First-principles data

Task: estimate the HSE06 result for neutral B at an interstitial site in TiNbZn₄ (space group F4̄3m, no. 216) (24-atom cell, from the pure elements) (remark: doubtful: it includes the strain energy of another functional's geometry).
Answer: formation energy 1.08 eV

Task: estimate the r²SCAN+D3(BJ)-ATM result for Rh5InAl4 (space group P4/mmm).
Answer: volume 13.8 Å³/atom

Task: estimate the PBEsol result for Mn₃Cu₄Ge₂ (space group P6̄2m, no. 189).
Answer: transverse speed of sound in a polycrystal 2.769 km/s and elastic Debye temperature 397.5 K

Task: estimate the B3LYP result for Pb substituting for Si in high-pressure clinoenstatite (MgSiO3) (space group C2/c) (12.5% Pb).
Answer: calculated widest gap near the Fermi level 4.499 eV and calculated gap between filled and empty levels 4.499 eV
When undoped MgSiO3 (enstatite, Pbca) is measured, the band gap is 8.8 eV (300 K, normal-incidence specular reflectance).

Q: What does PBEsol give for Hf₂PdSi₂ (space group C2/m, no. 12)?
A: The density of states within about 0.2 eV of the Fermi level is 0.401 states/eV per atom, the shear modulus (Hill average) is 85.73 GPa, the Young's modulus (Hill average) is 220.8 GPa, the Poisson's ratio (Hill average) is 0.288, the longitudinal speed of sound in a polycrystal is 5.215 km/s and the transverse speed of sound in a polycrystal is 2.846 km/s.

Task: estimate the PBEsol result for YTi₂Fe₉ (space group R3̄m, no. 166) (remark: doubtful: it relaxed to a cell whose proportions differ from the given one's by over 8%).
Answer: density of states within about 0.4 eV of the Fermi level 1.022 states/eV per atom, spin polarisation near the Fermi level -6.16 % and largest spin moment on one atom 2.034 μB

Q: What does HSE06 give for Eu₂ZnIn₃ (space group Cm, no. 8)?
A: The volume is 27.7 Å³/atom.

Q: What does HSE06 give for a neutral Si vacancy in Sc₄SiAsS₂ (space group P2/m, no. 10) (32-atom cell, from the pure elements) (remark: doubtful: it includes the strain energy of another functional's geometry)?
A: The formation energy is 1.93 eV.